Calculated properties

Calculations on Nb on Si's site in 3C-SiC [F-43m] (charge +1, no free-carrier scattering, 1e20 defects/cm³, 300 K, relaxation-time approximation) with PBEsol (partly with r2SCAN force constants) + T-matrix and Boltzmann transport (remark: the same calculation in r2SCAN missed its lab check on dopants that give free carriers; the defect's scattering is probably a little low; may not be converged in the phonon mesh; from a small supercell, whose images affect the defect strongly) yield a phonon frequency at 50% cumulative lattice thermal conductivity of 2.5 THz and a cutoff phonon mean free path for 50% accumulation of κ_lat of 1000 nm.